Q: What does DFT-PBEsol give for YZr2Rh2Pt in I4/mmm?
A: The density is 10.06 g/cm³, the mean distance to the nearest neighbour is 2.792 Å, the lattice constant a is 4.644 Å, the lattice constant c is 20.58 Å, the mean distance from Rh to its 13 nearest neighbours is 3.018 Å and the mean distance from Pt to its 13 nearest neighbours is 3.055 Å.

Task: estimate the DFT-r2SCAN result for Au2In3Sb in R3m.
Answer: density 9.750 g/cm³, mean distance to the nearest neighbour 2.847 Å, lattice constant a 4.666 Å, lattice constant c 23.31 Å and mean distance from the Sb site to its 4 nearest neighbours 2.895 Å